Y2Rh5As2 (space group P4/mmm) was studied in DFT (PBEsol), where its density of electronic states g(E) within roughly 0.4 eV on either side of the Fermi level equals 0.552 states/eV per atom.
Zr3Fe2CoGa3 (space group P-6) was studied in r2SCAN meta-GGA, where its density of electronic states g(E) within roughly 0.4 eV on either side of the Fermi level equals 0.778 states/eV per atom and its ΔE_mix vs. P-62m ZrCoGa and P-62m ZrFeGa equals -1.474 meV per atom.
Within r2SCAN meta-GGA, Si substituting for Al (next to 4 N) in Al5N4As (space group Cm) (1 in 15) is found to have a density of electronic states g(E) within roughly 0.4 eV on either side of the Fermi level of 0.073 states/eV per atom.
Within r2SCAN meta-GGA, BeCu2SiSe4 (space group Amm2) is found to have a density of electronic states g(E) within roughly 0.4 eV on either side of the Fermi level of 0.153 states/eV per atom.
Li incorporated on the Pd sublattice (Li_Pd) (14-fold site) in Pd5AuIn3 (space group P6_3/mcm) (1 of 20 replaced) was studied in DFT (PBEsol), where its density of electronic states g(E) within roughly 0.4 eV on either side of the Fermi level equals 0.363 states/eV per atom.
ZrNiSi2 (space group Cmcm) was studied in DFT-LDA, where its density of electronic states g(E) within roughly 0.4 eV on either side of the Fermi level equals 0.251 states/eV per atom.
Ga incorporated on the Si sublattice (Ga_Si) (site 4 of 4) in WSi4C5 (space group R3m) (1 of 16 replaced) was studied in HSE06 hybrid DFT (remark: doubtful: the cells may differ in a second way, such as a distortion that only some of them made, so their differences needn't come from the stated change), where its density of electronic states g(E) within roughly 0.4 eV on either side of the Fermi level equals 0.139 states/eV per atom.
Within r2SCAN+rVV10, Co incorporated on the Pt sublattice (Co_Pt) in Pt3NiSe8 (space group R-3m) (1 of 12 replaced) is found to have a density of electronic states g(E) within roughly 0.4 eV on either side of the Fermi level of 0.226 states/eV per atom.
Within r2SCAN+SOC, TiPt2CuAl2 (space group P2/m) is found to have a density of electronic states g(E) within roughly 0.4 eV on either side of the Fermi level of 0.421 states/eV per atom.
Sb incorporated on the Nb sublattice (Sb_Nb) (3-fold site) in LiBa5Nb4O15 (space group R-3m) (1 of 4 replaced) was studied in DFT (PBEsol), where its density of electronic states g(E) within roughly 0.4 eV on either side of the Fermi level equals 0.150 states/eV per atom.
Within r2SCAN meta-GGA, TaFeAs (space group P-62m) (remark: doubtful: it relaxed to a cell whose proportions differ from the given one's by over 8%) is found to have a density of electronic states g(E) within roughly 0.4 eV on either side of the Fermi level of 0.476 states/eV per atom, a spin polarization around the Fermi energy of 15.04 % and a maximum local spin moment of 2.261 μB.
Sn incorporated on the Al sublattice (Sn_Al) in GaAlNP (space group P-4m2) (1 of 8 replaced) was studied in r2SCAN+rVV10+SOC, where its density of electronic states g(E) within roughly 0.4 eV on either side of the Fermi level equals 0.064 states/eV per atom.
A neutral N vacancy in Ta5NbN3 (space group R3) (36-atom cell) was studied in HSE06 hybrid DFT, where its density of electronic states g(E) within roughly 0.4 eV on either side of the Fermi level equals 0.363 states/eV per atom.
Hf incorporated on the Ti sublattice (Hf_Ti) (3-fold site) in Ti2W2C3 (space group R3m) (1 of 8 replaced) was studied in HISS, where its density of electronic states g(E) within roughly 0.4 eV on either side of the Fermi level equals 0.266 states/eV per atom.
A neutral missing Se atom (v_Se) in CuAl2Se4 (space group P-42m) (supercell of 28 atoms) was studied in r2SCAN meta-GGA, where its density of electronic states g(E) within roughly 0.4 eV on either side of the Fermi level equals 0.468 states/eV per atom.
SrLa2Ag2Al7 (space group C2/m) was studied in HSE12, where its density of electronic states g(E) within roughly 0.4 eV on either side of the Fermi level equals 0.347 states/eV per atom.
Within HISS, HfTi5Rh8In2 (space group P2/m) is found to have a density of electronic states g(E) within roughly 0.4 eV on either side of the Fermi level of 0.408 states/eV per atom.
Within r2SCAN meta-GGA, a neutral missing Zn atom (v_Zn) (site 4 of 4) in ScHf3Zn8 (space group P3m1) (supercell of 36 atoms) is found to have a density of electronic states g(E) within roughly 0.4 eV on either side of the Fermi level of 0.830 states/eV per atom.
Cu incorporated on the Ru sublattice (Cu_Ru) in SrRuIr2Ga4 (space group R-3m) (1 of 4 replaced) was studied in HSE06 hybrid DFT, where its density of electronic states g(E) within roughly 0.4 eV on either side of the Fermi level equals 0.260 states/eV per atom.
Within PBEsol+D3, InAl2P2Sb (space group P3m1) is found to have a density of electronic states g(E) within roughly 0.4 eV on either side of the Fermi level of 0.141 states/eV per atom.
Zr5Ru6Al (space group Immm) was studied in rSCAN, where its density of electronic states g(E) within roughly 0.4 eV on either side of the Fermi level equals 0.264 states/eV per atom.
Within DFT (PBEsol), a neutral Sc antisite on the Cu site (Sc_Cu) in Sc3NiCu2 (space group Cmmm) (supercell of 24 atoms) is found to have a density of electronic states g(E) within roughly 0.4 eV on either side of the Fermi level of 0.851 states/eV per atom.
Within MS2, a neutral Mg antisite on the Si site (Mg_Si) in Mg2Rh2Si (space group P4/mbm) (supercell of 40 atoms) is found to have a density of electronic states g(E) within roughly 0.4 eV on either side of the Fermi level of 0.352 states/eV per atom.
Ir3S8 (space group R-3) was studied in TASK, where its density of electronic states g(E) within roughly 0.4 eV on either side of the Fermi level equals 0.214 states/eV per atom.
A neutral missing As atom (v_As) (site 2 of 2) in Sc8GeAs5 (space group I-4) (supercell of 28 atoms) was studied in DFT (PBEsol), where its density of electronic states g(E) within roughly 0.4 eV on either side of the Fermi level equals 0.943 states/eV per atom.
Within mBEEF, Y3Sc3AsS5 (space group Cm) is found to have a density of electronic states g(E) within roughly 0.4 eV on either side of the Fermi level of 0.464 states/eV per atom.
Ba2YFe3O8 (space group P4/mmm) was studied in optB86b-vdW (remark: not the ground state), where its density of electronic states g(E) within roughly 0.4 eV on either side of the Fermi level equals 0.452 states/eV per atom, its spin polarization around the Fermi energy equals -43.04 % and its maximum local spin moment equals 3.553 μB. In the lab, it shows an ordered moment of 3.8 μB (for Fe, 10 K, neutron diffraction).
W4Mo4CoNi (space group P1) was studied in DFT (PBEsol), where its density of electronic states g(E) within roughly 0.4 eV on either side of the Fermi level equals 0.995 states/eV per atom, its spin polarization around the Fermi energy equals -3.94 %, its maximum local spin moment equals 1.221 μB and its ΔE_mix vs. Cm W2Mo2Co and Cm W2Mo2Ni equals -1.738 meV per atom.
Within HSE06 hybrid DFT, Mo2Si (space group I4/mcm) is found to have a density of electronic states g(E) within roughly 0.4 eV on either side of the Fermi level of 0.566 states/eV per atom.
Within optB88-vdW, a neutral In antisite on the Ir site (In_Ir) in Mg3Ir2RhIn3 (space group P-62m) (supercell of 27 atoms) is found to have a density of electronic states g(E) within roughly 0.4 eV on either side of the Fermi level of 0.452 states/eV per atom.
Within HSE06 hybrid DFT, a neutral missing Bi atom (v_Bi) in Sc2Zr2BiAs (space group I4mm) (supercell of 30 atoms) is found to have a density of electronic states g(E) within roughly 0.4 eV on either side of the Fermi level of 0.767 states/eV per atom.
Within r2SCAN meta-GGA, a neutral Ir interstitial in Ca3Ir2Ga (space group R-3c) (24-atom cell) is found to have a density of electronic states g(E) within roughly 0.4 eV on either side of the Fermi level of 0.461 states/eV per atom.